DFT results

Ag3 Cl7 Hf1 (Cm) was studied in SevenNet-l3i5 (machine-learned potential) (remark: doubtful: it relaxed to a cell whose proportions differ from the given one's by over 8%; without LO-TO splitting), where its maximum zone-center phonon frequency (no LO-TO splitting) equals 340 cm⁻¹.
Au3 Zr1 (Pmmn) (-1.5% (010) biaxial strain) was studied in DFT-HSE06, where its average DOS within approximately ±0.2 eV of the Fermi level equals 0.381 states/eV per atom, its energy difference ΔE with respect to the unstrained lattice equals 4.928 meV/atom and its mean biaxial stress (tension positive) equals -2.859 GPa.
Mo1 Si4 W1 (P4/nmm) was studied in DFT-r2SCAN, where its volume per atom equals 13.4 Å³/atom.
Within optB86b-vdW, Hf1 Mo3 N2 (P4mm) (remark: doubtful: it includes the strain energy of another functional's geometry) is found to have a ΔHf of -0.83 eV atom⁻¹.
Within DFT-r2SCAN, Al3 Ru1 (P63/mmc) is found to have a volume per atom of 15.2 Å³/atom.
Within revM11, Se1 Te2 (P63mc) (+1.5% strain applied along the [0001] axis) is found to have a calculated energy band gap of 4.39 eV.
C8H20AsLiO4 (C2/c) (pressure: 9 GPa) was studied in PBEsol+D3(BJ), where its largest local magnetic moment (spin contribution) equals 0.721 Bohr magnetons.
Cr1 Mn1 Ni6 (P4/mmm) was studied in GAM, where its net spin moment equals 0.89 μB/atom.
Mg3Lu4Al (P4/mmm) (+1.2% biaxial strain in the (001) plane) was studied in r2SCAN+D3(BJ)+SOC, where its volume per atom equals 24.1 Å³/atom.
Ag1 Co7 (P-6m2) was studied in MACE-MPA-0 (machine-learned potential) (remark: without LO-TO splitting), where its maximum zone-center phonon frequency (no LO-TO splitting) equals 257 cm⁻¹.
Within DFT-PBEsol, L12 CrPt3 (biaxially strained by +3% in the (110) plane, cell otherwise fixed) is found to have an avg. NN distance rNN of 2.729 angstrom, a shortest Pt nearest-neighbour distance of 2.729 angstrom and a longest Pt–neighbour distance in the first coordination sphere of 2.811 angstrom.
Within DFT-HSE06, Mg6 Se1 Te5 (C2/m) (+2.4% [001]/[010] shear strain) is found to have a calculated energy band gap of 1.06 eV.
Au1 Ni1 Pd1 Zn3 (I4/mmm) (+1.5% (110) biaxial strain) was studied in DFT-PBEsol, where its average DOS within approximately ±0.4 eV of the Fermi level equals 0.310 states/eV per atom, its energy difference ΔE with respect to the unstrained lattice equals 3.871 meV/atom and its mean biaxial stress (tension positive) equals 3.286 GPa.
Cd1 Hg3 Te7 Zn3 (R3m) (+2.4% (0001) biaxial strain) was studied in SG4 (remark: doubtful: the gap is so narrow that the bands may be crossed or inverted), where its calculated smallest direct gap equals 0.044 eV.
Within DFT-HSE06, Ca2 F2 Se1 (P-3m1) (keeping the Ca2SF2 lattice) is found to have a C33 of 152.4 GPa, a C44 of 53.32 GPa, a polycrystalline Poisson's ratio ν (Hill average) of 0.280, a longitudinal sound velocity vl (polycrystalline) of 6.080 km s⁻¹, a transverse acoustic velocity vT in polycrystalline form of 3.363 km s⁻¹ and a θD from elastic constants of 430.2 K.
Within rVV10, Nb1 Sn1 (I4/mmm) is found to have an average DOS within approximately ±0.2 eV of the Fermi level of 0.828 states/eV per atom and an average vF of 3.381 10⁵ m/s.
S4 Sn1 W1 (Cm) was studied in DFT (LDA), where its average DOS within approximately ±0.2 eV of the Fermi level equals 0.354 states/eV per atom.
Ge4 Hf3 Pd4 Zr1 (Pm) (biaxially strained by +1% in the (001) plane, cell otherwise fixed) was studied in DFT-PBEsol, where its energy difference ΔE with respect to the unstrained lattice equals 3.830 meV/atom and its mean biaxial stress (tension positive) equals 3.627 GPa.
Cr1 Fe9 V2 (P4/mmm) was studied in DFT-r2SCAN (remark: doubtful), where its average DOS within approximately ±0.4 eV of the Fermi level equals 0.669 states/eV per atom, its degree of spin polarisation around EF equals -80.63 % and its largest local magnetic moment (spin contribution) equals 3.138 Bohr magnetons.
C16H11ClO (P1) was studied in TM (remark: doubtful), where its effective mass of electrons equals 6.11 m_e.
Within DFT-HSE06, Cd3 S6 Te2 Zn5 (P3m1) (-0.8% (0001) biaxial strain) is found to have an ε⊥ (normal to the (0001) plane) of 0.543 %.
Within DFT-PBEsol, Au1 Pt5 (Cmmm) is found to have a volume per atom of 15.3 Å³/atom.
Within DFT-r2SCAN, LiCd2GaTe4 (I-42m) (on the lattice of LiCd2InTe4) is found to have a C33 of 43.16 GPa, a C44 of 20.21 GPa, a polycrystalline Poisson's ratio ν (Hill average) of 0.278, a longitudinal sound velocity vl (polycrystalline) of 3.099 km s⁻¹, a transverse acoustic velocity vT in polycrystalline form of 1.718 km s⁻¹ and a θD from elastic constants of 175.7 K.
CrFeIr2 (Pmmm) (+1% biaxial strain in the (001) plane) was studied in DFT (LDA), where its orbital magnetic moment μL of the most magnetic species equals 0.079 Bohr magnetons, its energy difference ΔE with respect to the unstrained lattice equals 5.310 meV/atom and its mean biaxial stress (tension positive) equals 6.951 GPa.
RbNaBi2Ti4O12 (Amm2) (on the lattice of KNaBi2Ti4O12) was studied in LAK, where its calculated energy band gap equals 3.19 eV.
Pb4 Se5 Sn1 (R-3m) (+2.4% strain applied along the [1-100] axis) was studied in GFN1-xTB (tight binding), where its energy difference ΔE with respect to the unstrained lattice equals 2.691 meV/atom and its axial stress under uniaxial loading (tensile positive) equals 1.415 GPa.
Within DFT-HSE06, fcc Ir (Fm-3m) (biaxially strained by +3% in the (110) plane, cell otherwise fixed) is found to have an average DOS within approximately ±0.2 eV of the Fermi level of 0.711 states/eV per atom and an average vF of 9.704 10⁵ m/s.
Within r2SCAN+rVV10, Cr1 O8 Sn2 Ta1 (Immm) is found to have a calculated energy band gap of 1.51 eV.
Within PET-OMat-S (machine-learned potential), Fe1 Mn3 Pd4 (P2/m) (-1% (001) biaxial strain) is found to have an energy difference ΔE with respect to the unstrained lattice of 2.287 meV/atom and a mean biaxial stress (tension positive) of -2.537 GPa.
S2 Se1 Te1 Zn4 (Pm) was studied in rMS-RPBEl (remark: doubtful: it includes the strain energy of another functional's geometry), where its ΔHf equals -0.56 eV atom⁻¹.
Within MN12-SX, Pb5 Se4 Te1 (R3m) is found to have a calculated energy band gap of 1.44 eV.
Cu2 Ni3 Pt1 (P-3m1) was studied in DFT-r2SCAN, where its ΔHf equals -0.04 eV atom⁻¹.